Computed values

A Va_Te⁰ center (site 1 of 2) in Y₈ZnTe₄Se₃ (R3̄m) (32-atom supercell, referenced to the pure elements) was studied in DFT (PBEsol), where its ΔEf equals 3.92 eV.
A neutral H interstitial in Ba3PdSn3 (P-1) (28-atom cell, from the pure elements) was studied in DFT (PBEsol), where its ΔEf equals -0.33 eV.